DFT results

Formula	Symmetry	System	Theory	Remark	Net magnetic moment [μB per atom]
CaMn2NP	Cmcm	(100) surface, 5.3 Å film	HSE06 hybrid DFT	-	1.54
Fe$_3$CoPt$_2$Ni$_6$	No. 6	-	r2SCAN meta-GGA	-	1.31
B2 uranium monoantimonide	-	(110)-oriented surface, 13.0-Å-thick slab	DFT-LDA	-	1.34
Cu$_4$MnSe$_4$	No. 121	(001)-oriented surface, 5.6-Å-thick slab	HSE06 hybrid DFT	-	0.33
potassium hexafluoroiridate(V)	No. 166	(11$\bar{2}$0)-oriented surface, 15.2-Å-thick slab	HSE06 hybrid DFT	-	0.25
Fe$_4$Rh$_5$Cu	No. 123	(101)-oriented surface, 5.8-Å-thick slab	r2SCAN meta-GGA	-	1.92
SrV$_3$O$_8$	No. 12	(110)-oriented surface, 4.7-Å-thick slab	SOGGA	-	0.08
Ag3MnF7	Cm	(010) surface, 10.6 Å film	HSE03	-	0.27
Sr$_2$Ni$_3$	No. 164	(10$\bar{1}$0)-oriented surface, 3.5-Å-thick slab	r2SCAN meta-GGA	-	0.35
L12 VPd$_3$	-	-	BEEF-vdW	-	0.33
Ni$_5$O$_8$	No. 12	(100)-oriented surface, 4.5-Å-thick slab	DFT (PBEsol)	not the ground state	0.31
SrMg2Ir2	-	(100) film, about 11 Å thick (on the ordered crystal's own axes), with Ru for the outermost Ir	r2SCAN meta-GGA	-	0.23
SrMn$_2$C$_2$	No. 139	(100)-oriented surface, 3.5-Å-thick slab	optPBE-vdW	-	0.45
MgMn2Cl6	C2/m	sheet, 2 layers	vdW-DF2	not the ground state	1.11
Co3Zn	R-3m	(11-20) surface, 6.3 Å film	DFT (PBEsol)	-	1.19
Fe$_5$Co$_3$Pt$_2$	No. 123	(101)-oriented surface, 10.8-Å-thick slab	DFT (PBEsol)	-	2.02
Mn$_2$Fe$_3$Pt$_2$Ni$_3$	No. 99	(110)-oriented surface, 3.7-Å-thick slab	r²SCAN+rVV10	not the ground state	2.13
In2CrAlO6	R3	-	DD-RSH-CAM	-	0.30
CeRh$_2$Ge$_2$	No. 139	-	HSE06 hybrid DFT	doubtful	0.17
CoCu$_3$Al$_4$	No. 123	(110)-oriented surface, 6.2-Å-thick slab	r²SCAN+rVV10	-	0.11
EuPdP	No. 194	(11$\bar{2}$0)-oriented surface, 6.2-Å-thick slab	DFT (PBEsol)	-	2.15
ScVO$_3$	No. 148	-	PBEsol+SOC	-	0.40
W$_2$Mo$_2$Co	No. 8	-	r2SCAN meta-GGA	-	0.44
RhPt$_2$Zn	No. 139	(100)-oriented surface, 7.7-Å-thick slab	HSEsol	-	0.23
HfZrV2S8	C2/m	-	DFT-LDA	-	0.16
Co$_2$Cu$_5$	No. 71	-	r²SCAN+rVV10	-	0.54
FeCo$_3$	No. 139	(100)-oriented surface, 3.5-Å-thick slab	DFT-LDA	-	2.07
Co5Pd3	R3m	(11-20) surface, 3.9 Å film	DFT (PBEsol)	-	1.31
MnFe$_3$Co	No. 8	-	HSE06 hybrid DFT	-	2.70
MnCo$_3$	No. 139	(100)-oriented surface, 6.9-Å-thick slab	r2SCAN meta-GGA	-	2.25
WFePt$_2$	No. 123	(110)-oriented surface, 3.8-Å-thick slab	HSE06 hybrid DFT	doubtful: the run may have ended in a false, metastable or unconverged electronic or spin state	0.90
TiCu$_2$	No. 194	(10$\bar{1}$0)-oriented surface, 8.3-Å-thick slab	HSE12	-	0.67